crystal  space group  theory  E_form [eV/atom]
HfTi₂S₆  P3̄1m, No. 162  r²SCAN+rVV10  -1.60